1. TiPtCoCu in P2_1/m: EAM (force field) Debye temperature from elastic constants 265.4 K
2. YZnSn2 in P4/nmm: HSEsol calculated band gap 0.00 eV